First-principles data

r2SCAN+rVV10 predicts that the reaction BCl3(g) → BCl2* + Cl* (dissociative adsorption; BCl2 goes to the Ge rest atom and Cl to the Ge adatom) at an adatom and the nearest rest atom (bare Ge and bare Ge) on clean (111) surface of germanium in its 2×2 adatom reconstruction (in-plane supercell area 1.66 nm²) (remark: this method missed its lab check on barriers) has an activation energy from the adsorbed state of 0.41 eV, a ΔETS with reactants at infinite separation as reference of -0.60 eV and an Ea,rev of 0.38 eV. r2SCAN+rVV10 gives the reaction Zn-O-H* + AlMe3 → Zn-O-AlMe2* + CH4 (next cycle's ligand exchange; following O-H* + ZnMe2 → O-ZnMe* + CH4 and then O-ZnMe* + H2O → O-Zn(OH)* + CH4; the grafted Zn is bonded to one O and one OH of the surface) on α-cristobalite SiO2(101) with 4.9 single silanols per nm² (1.63 nm² cell) (remark: this method missed its lab check on barriers) an activation energy from the adsorbed state of 1.15 eV, a saddle-point energy relative to the reactant asymptote of -0.75 eV and a ΔE‡_rev (adsorbed products → TS) of 1.32 eV. HSE06-D3(BJ)//r2SCAN+rVV10 gives the reaction N-H* + Al(OiPr)3 → N-Al(OiPr)2* + iPrOH (first ligand exchange) on (0001) surface of β-Si3N4 covered with NH2 (6.0 nm⁻²) and NH (6.0 nm⁻²) (A_cell = 1.50 nm²) (remark: r2SCAN+rVV10 missed its lab check on barriers) an activation energy from the adsorbed state of 1.18 eV, a saddle-point energy relative to the reactant asymptote of -1.23 eV and a ΔE‡_rev (adsorbed products → TS) of 0.42 eV.